| crystal | system | theory | remark | surface-normal component of the infrared intensity per cell [km/mol] |
|---|---|---|---|---|
| OH-terminated α-cristobalite SiO2(101) with 4.9 single Si-OH groups per nm² | band of the symmetric N-C stretch of CH3 bonded to N (3 modes per cell) at the reacting site after the step Ge-O-H* + Hf(NMe2)4 → Ge-O-Hf(NMe2)3* + HNMe2 (earlier: GeCl4 binds at O-H and loses Cl as HCl, then H2O replaces the grafted group's Cl with OH, releasing HCl (three times)), 1.6 nm² cell | PBEsol | not checked against measurements; the product may have lower forms | 110 |
| otherwise H-saturated Si(110) surface | band of the bend of SiH bonded to Ge and two Si (2 modes per cell) beside the reacting site before the step GeH4(g) → GeH3* + H* (at two bonded surface atoms (bare Ge and bare Ge)), 1.3 nm² cell | rev-vdW-DF2 | not checked against measurements | 1.3 |